{"compound": "cubic Sc₆AlGaN₂", "space_group": "Fm3̄m, #225", "method": "rMS-RPBEl", "V/N [Å3/atom]": 17.3}
{"compound": "tetragonal Ga₂BP₃", "space_group": "I4̄m2, #119", "method": "PET-OMat-S (machine-learned potential)", "V/N [Å3/atom]": 17.5}
{"compound": "orthorhombic Y₆Zn₃AlGa₂", "space_group": "Immm, #71", "method": "GGA-PBEsol", "average DOS within approximately ±0.4 eV of the Fermi level [states/eV per atom]": 0.642, "VRH shear modulus G [GPa]": 42.54, "VRH-averaged elastic modulus E [GPa]": 106.2, "highest zone-center phonon frequency of the computed cell [cm-1]": 257.5, "mixing energy relative to Y₂ZnAl and Y₂ZnGa in the Fm3̄m structure [meV/atom]": -0.979, "ν_VRH": 0.248}
{"compound": "rhombohedral InAl₇As₅P₃", "space_group": "R3m, #160", "method": "PET-OMat-S+D3(BJ) (machine-learned potential)", "wavenumber of the lowest-lying optical phonon at the Brillouin zone centre (negative if imaginary) [cm-1]": 31.39}